First-principles data

[DFT (r2SCAN)] tetragonal Ti3Fe2Co (space group P4/mmm, No. 123): compression modulus = 135 GPa
[r2SCAN+rVV10] rhombohedral Y2MnFe (space group R3m, No. 160): plasma frequency = 2.34 eV, Fermi velocity v_F (rms) = 2.53 ×10⁵ m/s, λ × ρ_0 = 24.9 ×10⁻¹⁶ Ω m², lowest plasma frequency ω_p = 1.53 eV, Drude plasma energy (maximum over directions) = 2.66 eV, best-axis ρλ = 19.0 ×10⁻¹⁶ Ω m²
[r2SCAN+rVV10] tetragonal Sr2Y4Sb3N2 (space group I4/mmm, No. 139): computed band gap E_g = 0.00 eV
[DFT (r2SCAN)] tetragonal Hf5Co4In (space group P4/mmm, No. 123): plasma frequency = 2.58 eV, Fermi velocity v_F (rms) = 2.92 ×10⁵ m/s, λ × ρ_0 = 26.1 ×10⁻¹⁶ Ω m², lowest plasma frequency ω_p = 0.57 eV, Drude plasma energy (maximum over directions) = 3.14 eV, best-axis ρλ = 17.8 ×10⁻¹⁶ Ω m²
[r2SCAN+rVV10] tetragonal CaIn2Te4 (space group I-4, No. 82): m_e* (DOS) = 0.49 mₑ, N_c at 300 K = 8.6e+18 per cm³, energy offset of the second conduction band from the first = 0.47 eV, effective mass of holes = 1.7 mₑ, valence-band density-of-states effective mass = 4.3 mₑ, N_V (300 K) = 2.3e+20 per cm³
[hybrid DFT (HSE06)] tetragonal Ti2Ni2AlBi (space group I-42d, No. 122): computed minimum vertical gap between the valence and conduction bands = 0.66 eV, computed E_gap with SO coupling = 0.66 eV, computed minimum direct band gap with spin-orbit coupling = 0.66 eV
[DFT (r2SCAN)] tetragonal Sr2MgPt4Ga3 (space group P-4m2, No. 115): cell volume per atom = 19.9 Å^3/atom
[DFT (r2SCAN)] Y2RuIr3P4 (space group P-4m2): ρλ product along the least favorable axis = 42.7 ×10⁻¹⁶ Ω m²
[r2SCAN+rVV10] tetragonal Tl2ZnGeTe4 (space group I-42m, No. 121): V_zz(Ge) = 0.30 ×10²¹ V/m², EFG asymmetry parameter η at the Ge site = 0.00, magnitude of the Ge quadrupole coupling constant = 1.43 MHz, highest-frequency Ge NQR line = 0.238 MHz, V_zz(Te) = 44.3 ×10²¹ V/m², EFG asymmetry parameter η at the Te site = 0.35
[hybrid DFT (HSE06)] triclinic Ca4Mg3FeSi8O24 (space group P1, No. 1): computed band gap E_g = 3.93 eV
[r2SCAN+rVV10] monoclinic hafnium triselenide (space group P2_1/m, No. 11): single-crystal elastic constant C44 = 19.1 GPa, single-crystal elastic constant C55 = 9.5 GPa, single-crystal elastic constant C66 = 30.7 GPa, single-crystal elastic constant C15 = -0.6 GPa, single-crystal elastic constant C25 = 0.2 GPa, single-crystal elastic constant C35 = 1.0 GPa
[DFT (r2SCAN)] tetragonal Y2MgAg5 (space group I4/mmm, No. 139): interband part of Im ε(ω) at a photon energy of 3 eV = 9.9, interband part of Im ε(ω) at a photon energy of 5 eV = 4.8
[DFT (r2SCAN)] Heusler Cu2TiIn (space group Fm-3m): optical absorption per unit volume of a small spherical particle in water between 400 and 700 nm = 12 μm²/μm³, optical absorption per unit volume of a small spherical particle in water between 700 and 1350 nm = 7.2 μm²/μm³
[DFT (r2SCAN)] orthorhombic Ca6CuZn5 (space group Cmmm, No. 65): wavelength of the dip in reflectivity = 610 nm, dip reflectance = 45 %
[DFT (r2SCAN)] monoclinic Pd8PtSb2 (space group C2/m, No. 12): electron occupation of the 4d subshell per palladium atom = 9.3, centre of gravity of the occupied Pd 4d states with respect to the Fermi energy = -2.83 eV, electron occupation of the 5d subshell per platinum atom = 9.1, centre of gravity of the occupied Pt 5d states with respect to the Fermi energy = -2.56 eV, electron occupation of the 5s subshell per antimony atom = 1.6, centre of gravity of the occupied Sb 5s states with respect to the Fermi energy = -10.26 eV
[DFT (r2SCAN)] cubic Sr2BiAlO6 (space group Fm-3m, No. 225): average Bader volume of Sr = 16.0 Å3, average Bader volume of Bi = 11.3 Å3, average Bader volume of Al = 3.2 Å3, average Bader volume of O = 13.2 Å3
[r2SCAN+rVV10] monoclinic C11H12N2O (space group P2_1, No. 4): CBM effective mass = 4.20 mₑ
[r2SCAN+rVV10] monoclinic C20H11NO2 (space group C2/c, No. 15): average C Bader charge = 0.14 e, average H Bader charge = 0.08 e, average O Bader charge = -1.19 e, average N Bader charge = -1.35 e
[DFT (r2SCAN)] hexagonal HfZr5Al3 (space group P6_3/mcm, No. 193): mean imaginary dielectric constant ε₂ due to interband transitions at wavelengths of 800 to 2500 nm = 24
[DFT (r2SCAN)] tetragonal Ta2Ir2Au (space group P4/mbm, No. 127): interband part of Im ε(ω) at a photon energy of 0.5 eV = 56, interband part of Im ε(ω) at a photon energy of 0.75 eV = 41, interband part of Im ε(ω) at a photon energy of 1 eV = 30, interband part of Im ε(ω) at a photon energy of 1.25 eV = 24, interband part of Im ε(ω) at a photon energy of 1.5 eV = 18, interband part of Im ε(ω) at a photon energy of 2 eV = 21
[DFT (r2SCAN)] rhombohedral EuGa2As2O7 (space group R32, No. 155): average Bader volume of Eu = 20.0 Å3, average Bader volume of Ga = 8.9 Å3, average Bader volume of As = 19.9 Å3, average Bader volume of O = 16.5 Å3
[DFT (r2SCAN)] K2Dy4Cu4S9 (space group C2/m): ΔE(VB1–VB2) = 0.01 eV
[r2SCAN+rVV10] monoclinic CsSrNbSe4 (space group P2_1/m, No. 11): V_zz(Cs) = 3.64 ×10²¹ V/m², EFG asymmetry parameter η at the Cs site = 0.52, magnitude of the Cs quadrupole coupling constant = 0.302 MHz, highest-frequency Cs NQR line = 0.063 MHz, V_zz(Sr) = 3.81 ×10²¹ V/m², EFG asymmetry parameter η at the Sr site = 0.51
[DFT (r2SCAN)] orthorhombic Ca3GaGe2 (space group Pnma, No. 62): plasma frequency = 1.75 eV, Fermi velocity v_F (rms) = 2.41 ×10⁵ m/s, λ × ρ_0 = 42.0 ×10⁻¹⁶ Ω m², lowest plasma frequency ω_p = 0.88 eV, Drude plasma energy (maximum over directions) = 2.59 eV, best-axis ρλ = 21.1 ×10⁻¹⁶ Ω m²